Crystal & Space group & System & Method & Remark & Result \\
\hline
Sr$_4$BaZn & P4/mmm & - & DFT-LDA & - & density of states within about 0.4 eV of the Fermi energy 1.256 states/eV per atom \\
TiAlB4 & P6/mmm & 2 + 2 superlattice & DFT-LDA & - & density of states within about 0.4 eV of the Fermi energy 0.198 states/eV per atom \\
TiB & Pnma & - & r²SCAN+D3(BJ) & - & density of states within about 0.4 eV of the Fermi energy 0.484 states/eV per atom \\
CrCu3 & Pm-3m & - & optB86b-vdW & - & density of states within about 0.4 eV of the Fermi energy 0.483 states/eV per atom; largest atomic spin magnetic moment 3.435 Bohr magnetons \\
Zr$_4$Ti$_4$SiGe$_3$ & I4mm & - & DFT-LDA & - & density of states within about 0.4 eV of the Fermi energy 0.842 states/eV per atom \\
BaY$_3$Al$_8$ & P3m1 & - & OFR2 & - & density of states within about 0.4 eV of the Fermi energy 0.533 states/eV per atom \\
Ti$_3$InO & Pm-3m & - & r2SCAN meta-GGA & - & density of states within about 0.4 eV of the Fermi energy 0.785 states/eV per atom; spin polarization around the Fermi energy 19.51 %; largest atomic spin magnetic moment 0.653 Bohr magnetons \\
ZrTaSi & P4/nmm & - & r²SCAN+SOC & - & density of states within about 0.4 eV of the Fermi energy 0.393 states/eV per atom \\
VCuPd$_2$ & F222 & - & r2SCAN meta-GGA & - & density of states within about 0.4 eV of the Fermi energy 0.650 states/eV per atom; spin polarization around the Fermi energy 57.55 %; highest zone-center phonon frequency of the computed cell 241.8 1/cm; largest atomic spin magnetic moment 1.638 Bohr magnetons \\
La2Ag4ZnIn3 & Amm2 & - & r2SCAN meta-GGA & - & density of states within about 0.4 eV of the Fermi energy 0.631 states/eV per atom; G$_H$ 16.67 GPa; modulus of elasticity (Hill average) 46.42 GPa; highest zone-center phonon frequency of the computed cell 218.8 1/cm; Poisson's ratio (Hill) 0.392; longitudinal wave velocity of the polycrystalline aggregate 3.460 km/s \\
InPb & Fddd & - & HISS & - & density of states within about 0.4 eV of the Fermi energy 0.425 states/eV per atom \\
In4PAsSb2 & Cm & - & GGA-PBEsol & - & density of states within about 0.4 eV of the Fermi energy 0.072 states/eV per atom; G$_H$ 23.14 GPa; modulus of elasticity (Hill average) 60.10 GPa; Poisson's ratio (Hill) 0.298; Vickers hardness (empirical model) 3.494 GPa; longitudinal wave velocity of the polycrystalline aggregate 3.832 km/s \\
Ga2Al4N5As & Cm & - & HSE06 hybrid DFT & - & density of states within about 0.4 eV of the Fermi energy 0.021 states/eV per atom \\
MoNi2Si3 & R3m & - & r2SCAN meta-GGA & - & density of states within about 0.4 eV of the Fermi energy 0.454 states/eV per atom \\
ordered Pd$_5$Zn$_{0.5}$Hg$_{0.5}$ & C2/m & - & vdW-DF2 & - & density of states within about 0.4 eV of the Fermi energy 1.397 states/eV per atom \\
V$_2$Rh$_2$ZnIn & P4mm & - & HSE06 hybrid DFT & doubtful & density of states within about 0.4 eV of the Fermi energy 0.572 states/eV per atom \\
Sc$_4$HfZrIn$_2$ & I4/mmm & - & MS-B86bl & - & density of states within about 0.4 eV of the Fermi energy 0.935 states/eV per atom \\
TaNbPt$_2$S$_6$Se$_2$ & Cm & (001) biaxial strain, ε$_∥$ = -4.5%, ε$_⊥$ = 0 & rVV10 & - & density of states within about 0.4 eV of the Fermi energy 0.368 states/eV per atom; strain energy 37.31 meV/atom; average in-plane stress (tensile positive) -7.396 GPa \\
WVC$_2$ & P-6 & - & optB86b-vdW & - & density of states within about 0.4 eV of the Fermi energy 0.414 states/eV per atom \\
V$_3$Al & P4/mmm & - & HSE03 & - & density of states within about 0.4 eV of the Fermi energy 0.596 states/eV per atom \\
YLuCo$_2$C$_2$ & Fmmm & - & GGA-PBEsol & - & density of states within about 0.4 eV of the Fermi energy 0.655 states/eV per atom; spin polarization around the Fermi energy -23.05 %; G$_H$ 66.57 GPa; modulus of elasticity (Hill average) 174.7 GPa; highest zone-center phonon frequency of the computed cell 878.4 1/cm; largest atomic spin magnetic moment 0.372 Bohr magnetons \\
CdPbGeO$_4$ & Pmc2$_1$ & -0.8% biaxial strain parallel to (100) & GGA-PBEsol & - & density of states within about 0.4 eV of the Fermi energy 0.139 states/eV per atom; strain energy 0.613 meV/atom; average in-plane stress (tensile positive) -0.839 GPa \\
CaYIr$_2$Al & C2 & - & HSE06 hybrid DFT & - & density of states within about 0.4 eV of the Fermi energy 0.370 states/eV per atom \\
Cs$_4$Mg$_2$Pb$_2$As$_3$P & Fmm2 & lattice parameters set to Cs$_4$Mg$_2$Cd$_2$As$_3$P values & r2SCAN meta-GGA & - & density of states within about 0.4 eV of the Fermi energy 0.178 states/eV per atom \\